Task: estimate the r²SCAN+U result for NiAlIrO6 in P-31c.
Answer: density of states at the Fermi energy including spin-orbit interaction 0.36 per eV per atom

Task: estimate the r2SCAN meta-GGA result for Ba2Au6GaGe in Immm, No. 71.
Answer: V_zz(Ba) -0.78 ×10²¹ V/m², η_Q(Ba) 0.37, magnitude of the Ba quadrupole coupling constant 4.45 MHz, Ba NQR frequency ν_NQR (highest line) 2.28 MHz, V_zz(Ga) -3.89 ×10²¹ V/m² and η_Q(Ga) 0.40

Q: What does r2SCAN meta-GGA give for Ca6PdSi2 in P-62m, No. 189?
A: The Bader partial charge averaged over Ca sites is 1.28 e, the Bader partial charge averaged over Pd sites is -2.67 e and the Bader partial charge averaged over Si sites is -2.50 e.

Task: estimate the r2SCAN meta-GGA result for SrCaPtAu in Amm2, No. 38.
Answer: electronic DOS at the Fermi energy 0.37 per eV per atom

Task: estimate the HSE06 hybrid DFT result for Rb2TlRuCl6 in I4/m.
Answer: computed smallest direct band-gap energy E_g,dir 2.11 eV

Q: What does r2SCAN meta-GGA give for BaRhTeO6 in P312, No. 149?
A: The pressure coefficient of the band gap dE_g/dP is -3.7 meV/GPa, the computed bandgap volume deformation potential α_V is 0.34 eV, the computed direct band gap deformation potential ∂E_g,dir/∂ln V is 0.35 eV, the logarithmic volume derivative of the magnetic moment is 0.12 and the inverse volume compressibility is 91.8 GPa.

Task: estimate the r2SCAN meta-GGA result for Mn2IrS4 in P4122 (remark: With all its spins parallel, the crystal lies 46 meV per spin above this order in r2SCAN, which is far more than in the model. So its spins don't follow the model, and none of these values can be relied on).
Answer: Weiss constant θ -178 K

Q: What does r²SCAN shifted to the HSE06 gap+SOC give for Li2BeI4 in I-42m, No. 121?
A: The photon energy hν at the 1 per micron onset of direct absorption is 5.40 eV, the computed optical absorption onset relative to E_g is 0.39 eV, the photon energy hν at the 10 per micron onset of direct absorption is 5.92 eV, the direct-transition absorption coefficient α(589 nm) is 0.00 per μm and the ideal PCE at 0.5 μm absorber thickness (direct transitions only) is 0.0 %.

Task: estimate the r2SCAN meta-GGA result for LaAu2Ge in P63/mmc, No. 194.
Answer: L* 75, redness (a*) 0.00, b* value 1 and chroma (C*_ab) 1

Q: What does r2SCAN meta-GGA give for BaAg6Al4 in P-6m2, No. 187?
A: The ρ × λ (worst axis) is 16.9 ×10⁻¹⁶ Ω m².

Task: estimate the r2SCAN meta-GGA result for CaAuSi in P-6m2, No. 187.
Answer: B_0 69 GPa

Task: estimate the r2SCAN meta-GGA result for Pd3Te2 in Cmcm, No. 63 (remark: metallic, and in good metals electrons carry most of the heat).
Answer: electronic thermal conductivity from the Wiedemann–Franz law at 300 K 19 W/(m·K), B/G ratio 4.42, speed of sound (longitudinal) 3.94 km s⁻¹, S-wave velocity V_S 1.64 km s⁻¹, average sound velocity 1.86 km s⁻¹, Debye temperature θ_D 204 K and κ_ph,min 0.55 W/(m·K)